DFT results

GaScSeTe2 (space group R-3m, no. 166) by DFT-LDA => density of states within about 0.2 eV of the Fermi energy 0.350 states/eV per atom